{"compound": "Mn substituting for Al at the Σ5 (310)[001] symmetric tilt grain boundary in CsCl-type NiAl", "system": "most stable site, one solute atom per 0.78 nm²", "method": "r2SCAN meta-GGA", "shortest Mn-Ni distance from the solute [angstrom]": 2.64, "shortest Mn-Al distance from the solute [angstrom]": 2.85, "atomic magnetic moment of the Mn solute, Hirshfeld partitioning [μ_B]": 3.92, "V_Vor(Mn solute) [Å^3]": 14.2}